crystal & case & method & remark & net Bader charge of the reacting Al atom at the TS [e] & net Bader charge of the reacting O atom at the TS [e] & net Bader charge of the reacting Si atom at the TS [e] & net Bader charge of the reacting Cl atom at the TS [e] \\
\hline
amorphous Al$_{2}$O$_{3}$ with 7.2×10¹⁴ OH/cm² & reaction SiCl4 → SiCl3* + Cl*, 1.11 nm² periodic slab model & r²SCAN+rVV10 & one patch of a glass that a learned potential made; other bonds change too; the slab has a lower form & 2.60 & -1.52 & 3.08 & -0.75 \\